According to PBEsol, La3Pd3PtGa4 (space group Imm2, orthorhombic) has a heat of formation of -0.83 eV per atom.
According to EAM (force field), Heusler TiPd2Al (space group Fm-3m) has an atomic volume of 16.6 Å^3/atom.
At the PET-MAD-S 1.6 (machine-learned potential) level, the neutral Nb vacancy (V(Nb)) in Ti3Nb2Al2 (space group R-3m, rhombohedral) (28-site supercell, all Δμ = 0 relative to the elemental phases) shows a formation energy E_f of 2.27 eV.
According to HSE06, a Ni atom occupying a Pd lattice site (Ni(Pd)) in Ba4Pd3 (space group I-43d, cubic) (1/12 substitution) (remark: doubtful: it includes the strain energy of another functional's geometry) has a substitution energy E_sub of 1.78 eV.
According to PET-OMat-S+D3(BJ) (machine-learned potential), the neutral Se vacancy (V(Se)) (site 5 of 5) in ordered W0.4Mo0.6SSe (space group Cm, monoclinic) (30-site supercell, all Δμ = 0 relative to the elemental phases) has a formation energy E_f of 2.99 eV.
According to r2SCAN+rVV10, Mg23MnB8N24 (space group I4mm, tetragonal) has a maximum site-projected spin moment of 3.922 Bohr magnetons.
At the PET-MAD-S 1.6 (machine-learned potential) level, YBiMo2N6 (space group C2/c, monoclinic) shows a heat of formation of -0.59 eV per atom.
At the HSEsol level, the (10-10) surface of ScV2B6 (space group P6/mmm, hexagonal) (film thickness 18.1 Å) shows a DOS near EF (about ±0.2 eV) of 0.192 states/eV per atom.
According to PBEsol, the (100) surface of YZrBi (space group P4/nmm, tetragonal) (film thickness 4.3 Å) has a surface energy γ of 1.33 J m⁻².
According to PBEsol, an Al atom occupying a Ge lattice site (Al(Ge)) in SrLaAuGe (space group F-43m, cubic) (1/8 substitution) has a substitution energy E_sub of 1.12 eV.
According to HISS, Sc4IrCoNi2 (space group R-3m, rhombohedral) has a DOS near EF (about ±0.4 eV) of 0.454 states/eV per atom.
At the HSEsol level, the (11-20) surface of CoPtNi3 (space group R3m, rhombohedral) (film thickness 5.1 Å) (remark: doubtful: it includes the strain energy of another functional's geometry) shows a surface energy γ of 2.08 J m⁻².